Computed values

NpS (space group Fm-3m), (110) surface, 9.6 Å film; PBEsol+SOC; work function 2.77 eV
SrCaPtAu (space group F-43m), (110) surface, 7.6 Å film; DFT (PBEsol); work function 2.86 eV
InGa₄Bi, (11-20) film, ~7 Å thick, outermost Ga replaced by Zn; DFT (PBEsol) (remark: doubtful); work function 4.15 eV
Zr2PdAl2 (space group P4/mbm), (100) surface, 19.4 Å film; r2SCAN meta-GGA; work function 3.47 eV
ScPt₂In, (110) film, ~9 Å thick, outermost In replaced by Ga; DFT (PBEsol); work function 4.18 eV
CoAl₆Ge₂ (space group P6̄2m), (101̄0) surface plane, slab thickness = 11.5 Å; SOGGA; work function 3.96 eV
BaSr₂Ca₃ (space group P4/mmm), (110) surface plane, slab thickness = 6.5 Å; HSE06 hybrid DFT (remark: doubtful: the cells may differ in a second way, such as a distortion that only some of them made, so their differences needn't come from the stated change); work function 2.47 eV
TaSnSe4 (space group C2/m), sheet, 3 layers; vdW-DF-C09 (remark: doubtful); work function 5.44 eV